{"formula": "rhombohedral iron hafnium oxide (Fe4Hf3O12)", "sg": "R3m", "xc": "r2SCAN+U", "largest atomic moment [μB]": 3.83, "magnetisation [T]": 0.00, "lead of parallel spins over the best other order [meV per magnetic atom]": -206.3}
{"formula": "orthorhombic manganese vanadium sulfide (Mn2VS4)", "sg": "Pnma", "xc": "r2SCAN+rVV10", "remark": "the magnetic order is undecided", "largest atomic moment [μB]": 4.19, "magnetisation [T]": 0.52, "size of the spin polarisation at Fermi level [%]": 100, "lead of parallel spins over the best other order [meV per magnetic atom]": -29}